DFT results

crystal, space group, system, method, remark, result
polar orthorhombic (Pca21) Hf0.5Zr0.5O2 with Ba on 3.12% of the cation sites and compensating vacancies on 1.56% of the O sites, -, "(111) film at +1% biaxial strain, one quasi-random Zr16Hf15BaO63 cell", r2SCAN, not checked against measurements, a-axis length 5.310 angstrom; lattice parameter b 5.077 angstrom; c-axis lattice parameter 5.120 angstrom
monoclinic HfO2, P21/c, Ni on Hf's site, DD-RSH-CAM, less sure for a partly filled d or f shell; the carriers may be the host's own; a charge may not be stable; this method missed its lab check, transition level ε(+2/+1) measured from the VBM 1.04 eV; transition level ε(+2/+1) measured down from the CBM 5.74 eV
a-In–Ga–Zn–O with cation ratio In:Ga:Zn = 3:2:1, -, "O atom (bonded to 1 In, 1 Ga and 1 Zn; 3.03 Å from the defect) at interstitial H (charge -1; as H on metal; nearest metals In at 1.7 Å, In at 2.0 Å, Ga at 2.6 Å, Ga at 2.7 Å and Ga at 3.5 Å)", r2SCAN, such values missed their lab check; a learned potential made the glass; usually not the lowest form at this charge, ¹⁷O quadrupole coupling C_Q (eQV_zz/h) -3.67 MHz; asymmetry parameter η of the electric field gradient tensor 0.55
MgF⁺ + F + 2e⁻ channel in electron ionization of gaseous MgF2, -, -, B2GP-PLYP-D3(BJ)//ωB97X-D3(BJ), not checked against measurements, thermochemical onset at 0 K 13.82 eV
CCHCHCHC(C)CHC on Ru(0001) with 3.9 preadsorbed CO per nm², -, periodic surface cell of 1.02 square nanometres, RPBE//rev-vdW-DF2, the same calculation in rev-vdW-DF2 missed its lab check on clean surfaces, formation energy ΔEf with respect to gaseous CH4 and H2 10.56 eV; weakening of adsorption relative to the clean surface (positive if weaker) 0.51 eV
low-density a-InGaZnO4 (ρ = 5.24 g/cm³), -, "O atom (neighbours Zn at 1.90 Å (which has 4 O), In at 2.04 Å (4 O), In at 2.15 Å (5 O); 2.36 Å from the defect) at an O vacancy holding one H (charge 0; as H on metal; the missing O was bonded to 2 In and 1 Zn; nearest metals In at 1.8 Å, In at 1.9 Å, Zn at 2.2 Å, Zn at 2.5 Å and In at 3.5 Å)", LAK on r²SCAN geometries, not checked against measurements; a learned potential made the glass; this form is never the stable one in HSE06, isotropic ¹⁷O hyperfine constant a_iso -43.5 MHz; ¹⁷O hyperfine tensor eigenvalue closest to zero -28.4 MHz; intermediate-magnitude principal value of the ¹⁷O hyperfine tensor -28.6 MHz; largest-magnitude principal value of the ¹⁷O hyperfine tensor -73.5 MHz
CH2C(CH2)NCHC* → CH2C(CH2)N* + CHC* on Ni-terminated δ-Ni2Si(100) (b < a < c), -, -, optB88-vdW//rev-vdW-DF2, not checked against measurements; the surface itself rearranges, reaction energy with each species adsorbed separately 0.18 eV
a-In–Ga–Zn–O with cation ratio In:Ga:Zn = 3:1:1, -, "In atom (bonded to 5 O; 3.83 Å from the defect) at an O vacancy holding one H (charge +1; as H on metal; the missing O was bonded to 1 In and 3 Zn; nearest metals In at 2.0 Å, Zn at 2.1 Å, Zn at 2.2 Å, Zn at 2.7 Å and Zn at 3.2 Å)", r2SCAN, "such values missed their lab check, which had only other elements; a learned potential made the glass", indium-115 quadrupolar coupling C_Q 209 MHz; asymmetry parameter η of the electric field gradient tensor 0.52